| compound | space group | system | theory | remark | result |
|---|---|---|---|---|---|
| Ni₅Pt₄Mn(110) | P4/m, #83 | film 8.4 angstroms in thickness | r²SCAN | - | surface energy 2.46 J/m2 |
| Al₄NiPtRu₂(112̄0) | R3̄m, #166 | film 8.4 angstroms in thickness | HSE03 | doubtful: it includes the strain energy of another functional's geometry | surface energy 2.01 J/m2 |
| Y3AlO | Pm-3m | - | PBEsol | - | DOS near EF (about ±0.4 eV) 0.542 states/eV per atom |
| ZnAuNi₂(100) | I4̄m2, #119 | film 5.6 angstroms in thickness | SevenNet-l3i5 (machine-learned potential) | - | surface energy 1.55 J/m2 |
| AlIn₂Sc₅ | I4/mmm, #139 | neutral In vacancy, supercell size: 32 atoms, reference: pure elements | r²SCAN | - | ΔEf 2.33 eV |
| NbCr2Se6 | C2/m | - | rVV10 | - | DOS near EF (about ±0.4 eV) 0.478 states/eV per atom; spin polarization ratio near the Fermi energy 39.88 %; largest local magnetic moment (spin contribution) 2.593 Bohr magnetons |
| InAl4AsSb4 | R3m | (11-20) surface, 4.3 Å film | LDA | - | computed Eg^dir 1.605 eV |
| Al₃CuCo | R3m, #160 | - | SevenNet-l3i5 (machine-learned potential) | - | lowest optical-branch frequency at the BZ center (negative for an imaginary mode) 79.60 1/cm |
| LaSc2Ni | P4/mmm | (110) surface, 6.9 Å film | HSE06 | - | work function 3.03 eV |
| Co₂Ir₃Ru₂(100) | C2/m, #12 | film 13.0 angstroms in thickness | r2SCAN+rVV10 | - | work function 4.84 eV |
| Ru₃GeSi₂ | P4/mmm, #123 | neutral Ru vacancy (14-fold site), 24-site supercell | PBEsol | - | DOS near EF (about ±0.4 eV) 0.279 states/eV per atom |
| SnPbS₂(010) | Pmmn, #59 | film 5.8 angstroms in thickness | PBEsol | - | surface energy 0.13 J/m2 |
| Al₇Ag₄(001) | C2/m, #12 | film 13.1 angstroms in thickness | r²SCAN | - | computed Eg 0.00 eV |
| AlGa₄N₂P₃ | R3m, #160 | - | PET-OMAD-S (machine-learned potential) | - | enthalpy of formation -0.32 eV per atom |
| Ru₂CsAsP | Cmcm, #63 | - | optB88-vdW | doubtful: it includes the strain energy of another functional's geometry | enthalpy of formation -0.52 eV per atom |
| Al₃Ga₂InP₆(100) | C2, #5 | film 17.6 angstroms in thickness | PBEsol | - | electron affinity (EA) 4.47 eV |
| Al₅₄Ir₁₇Ta | R3m, #160 | - | PBEsol | - | DOS near EF (about ±0.4 eV) 0.220 states/eV per atom |
| Nb5Mo | Cmmm | (010) surface, 20.5 Å film | r²SCAN | doubtful: it includes the strain energy of another functional's geometry | surface energy 2.23 J/m2 |
| RhIr₄Y₂B₄ | Fmmm, #69 | - | r²SCAN | - | DOS near EF (about ±0.4 eV) 0.255 states/eV per atom |
| TaMg₂N₃ | - | (100) slab, approximately 10 Å in thickness, {11-20}-oriented in the parent hexagonal frame, zinc in place of the outermost magnesium | PBEsol | - | electron affinity (EA) 3.54 eV |
| HfTiZr8In2 | C2/m | - | r2SCAN+SOC | - | DOS near EF (about ±0.4 eV) 1.134 states/eV per atom; mixing energy relative to HfZr₄In and TiZr₄In in the Cmmm structure 2.097 meV per atom |
| AlZn₄Au₅ | P4/mmm, #123 | Ag dopant on a Zn site (next to 1 Al, 8 Au and 5 Zn), substituted fraction x = 1/16 | LDA | - | DOS near EF (about ±0.4 eV) 0.230 states/eV per atom |
| MoTi₃C₄ | I4/mmm, #139 | - | BEEF-vdW | doubtful: it includes the strain energy of another functional's geometry | enthalpy of formation -0.70 eV per atom |
| Ga₂MgTe₄ | C2, #5 | - | HSE06 | - | computed Eg 2.26 eV |